[DFT (PBEsol)] cubic Pt3Al: density of states within about 0.4 eV of the Fermi level = 0.574 states/eV per atom
[DFT (PBEsol)] Nb6Cr2Sn [Imm2]: density of states within about 0.4 eV of the Fermi level = 1.038 states/eV per atom, energy of mixing from Nb8Sn and Cr8Sn in the I4/mmm structure = 28.09 meV/atom